Calculated properties

gas-phase dissociative electron attachment e⁻ + IrCp(vtms) → Ir(vtms) + Cp⁻, vtms: vinyltrimethylsilane by B2GP-PLYP-D3(BJ)//ωB97X-D3(BJ) (remark: not checked against measurements) → thermochemical threshold E_th(0 K) 2.63 eV
Cl-precovered Ir(111) (6.8 Cl per nm²) with adsorbed IrCl(CO)3, 1.03 nm² cell by rev-vdW-DF2 → net adsorbate charge (Bader partitioning of the electron density) -0.03 e, Δφ on adsorption 0.19 eV, ω_max of the adsorbate (harmonic) 2055 cm^-1
diamond(100)(2×1) with a single H on every dimer atom, etch step (*C)2(*CH)CH + CF3(g) → (*C)2(*CH)C• + CHF3(g) (CF3• taking H), 1.01 nm² cell by HSE06-D3(BJ)//r2SCAN+rVV10 (remark: its k-points omit Γ, so the gap may be too wide) → theoretical electronic gap of the starting thin slab model, counting surface states 4.62 eV, E_HOMO (slab, before reaction, vs. vacuum) -5.11 eV, vacuum-referenced lowest unoccupied eigenvalue of the slab prior to the step -0.49 eV, theoretical band gap of the thin slab at the transition state, including surface states 2.56 eV, theoretical E_LUMO − E_HOMO of the reacted thin slab (surface states counted, any gas product removed) 3.32 eV, vacuum-aligned highest occupied level of the product slab, free of gaseous products -4.78 eV
bare (111)-oriented platinum surface, ordered monolayer of the carboxylic acid C5H10O2 (R-COOH → RCOO* + ½ H2, R = butyl), 4.28 molecules per nm², 2 per cell by rev-vdW-DF2 (remark: this kind of calculation missed its lab check; such tilts were far too large) → average chain tilt angle with respect to the surface normal 55 °
ZrSiO4 (I41/amd), La on Zr's site next to N on O's site, charge +1, spin 1/2, about C1 symmetry, nucleus: Zr with 8 O at 2.08 to 2.33 Å, 4.25 Å from the atom with the most spin by HSE06 (remark: a lower, rearranged state exists) → ⁹¹Zr nuclear quadrupole coupling constant (NQCC) -30.8 MHz, electric field gradient asymmetry parameter 0.07, Voronoi atomic spin population ρ 0.005 electrons, atomic s spin population ρ_s (PAW sphere) 0.002 electrons, p-projected spin magnetization within the atom's PAW sphere 0.001 electrons, d contribution to the site's PAW-sphere spin magnetisation 0.003 electrons
a-In-Zn-O (cation ratio In:Zn = 5:1), defect-free, quenched sample 5 by LAK ΔSCF on r2SCAN geometries (remark: such values missed their lab check; a learned potential made the glass) → change in mean BE(O 1s) − mean BE(In 3d) vs. crystalline In2O3 -0.13 eV, change in mean BE(O 1s) − mean BE(Zn 2p) vs. crystalline ZnO -0.52 eV
HCl adsorbed at 1.0 nm⁻² on hydroxylated bixbyite Y2O3(111) bearing 3.1 bridge-bonded OH per nm², 1.94 nm² cell by r2SCAN+rVV10 (remark: a rebuilt layer, which a real surface needn't reach) → broken backbonds per supercell 2
formation of [Ge(C6H4NO2)(OH)5]²⁻ from [Ge(OH)6]²⁻ and C6H5NO2 in aqueous solution with release of H2O, ligand, in any protonation state: picolinate by DLPNO-CCSD(T)/CBS//B3LYP-D4 plus ωB97M-V/SMD solvation with no outer waters (remark: not checked against measurements, and ωB97M-V/SMD's mean absolute error on binding constants is 9.3 log units) → log K value for the reaction at 25 °C 8.0
reaction Ni(tmeda)Cl2* → Ni(tmeda)Cl* + Cl* on Ni/Si-terminated NiSi(111) precovered with 5.2 CH3 per nm², 1.54 nm² cell, tmeda: tetramethylethylenediamine by RPBE//rev-vdW-DF2 (remark: DFT didn't follow the whole path; may be bound too weakly, as this method favours another spin) → transition-state level on the energy profile, with the gas-phase reactant as zero 2.23 eV
initially clean Nb(110) after adsorption of 1.1 H atoms per nm², reaction 1/2 H2(g) → H(surface), 0.92 nm² cell by rev-vdW-DF2//r2SCAN+rVV10 (remark: r2SCAN+rVV10 missed its lab check) → coverage-averaged reaction energy, 0 → this coverage -0.93 eV
zinc-blende Si0.5Ge0.5, Ir dopant on a Si site, an ordered alloy, charge 0, spin 1/2, about C3v symmetry, nucleus: Ir with 4 Ge at 2.38 to 2.39 Å, part of the defect and with the most spin by HSE06 → Voronoi atomic spin population ρ 0.312 electrons, atomic s spin population ρ_s (PAW sphere) 0.010 electrons, p-projected spin magnetization within the atom's PAW sphere 0.019 electrons, d contribution to the site's PAW-sphere spin magnetisation 0.156 electrons
amorphous GeSe, reaction Ge-Se + HF → Ge-F + H-Se of one molecule with one Ge-Se bond, at one 2.4 Å bond picked for a low product, with the attacked Ge bonded to 4 Se, and the leaving Se to 2 Ge at an angle of 94° to the bond by PBE0-D3(BJ) on r2SCAN+rVV10 geometries (remark: barely checked against measurements; a learned potential made the glass; other bonds change too; probably about 0.2 eV too low, to judge by coupled cluster on molecules) → saddle-point energy (isolated molecule + pristine glass taken as zero) 0.79 eV, activation energy relative to the molecule's lowest-energy state next to the bond 0.90 eV
stibnite antimony trisulfide (Pnma), interstitial Pd atom by G₀W₀@r2SCAN + r2SCAN+rVV10 relaxation energies (remark: a lower state may be missing; less sure for a partly filled d or f shell; not converged with the cell's size; not checked against measurements) → (4+/2+) level relative to the valence band maximum 0.32 eV, (2+/0) level relative to the valence band maximum 0.68 eV
amorphous HfO2 on amorphous InGaZnO4, O atom (bonded to 1 Zn at 1.91 Å and 2 In at 2.04 to 2.14 Å; 5.2 Å from the defect's centre; 5.3 Å into the amorphous InGaZnO4 from the interface) at a Ga vacancy with added 2 H (charge +2; spin moment 1 μB; 2.3 Å into the amorphous InGaZnO4 from the interface) in a stack by PBEsol ΔSCF on HSE06 geometries (remark: atoms' shifts narrowly missed their lab check; one small model of the interface; the mean of any spin-split line; includes a wider rearrangement of the stack; atoms move off their sites) → O 1s core-electron binding energy shift (ΔCEBE), zeroed at the interior average of the amorphous InGaZnO4 film without the defect -0.52 eV
a free-standing (-111) film of 6 cation layers cut from monoclinic (P21/c) ZrO2, bare, doped with 1 Sn for Zr per 44 Å² cell, dopants in the middle layers by PBEsol on r2SCAN+rVV10 geometries (remark: not checked against measurements) → solution energy (taking up rutile SnO2 and giving off monoclinic ZrO2) 0.491 eV per Sn, size of the change in the vacuum-level discontinuity caused by doping 0.00 eV
amorphous In-Zn oxide (In:Zn = 1:1), O atom (of those within 4 Å) whose 1s level changes most at an O vacancy holding two H (charge 0) by LAK on r2SCAN geometries (remark: such values missed their lab check; a learned potential made the glass; some sites aren't minima in HSE06; some sites include a lasting rearrangement of the glass) → 7-site mean of the magnitude of C_Q = eQV_zz/h for O-17 2.46 MHz, unsigned ¹⁷O QCC (C_Q), min. over 7 sites 1.35 MHz, 7-site maximum of the magnitude of C_Q = eQV_zz/h for O-17 4.78 MHz, 1σ scatter of absolute ¹⁷O C_Q values over 7 sites 1.24 MHz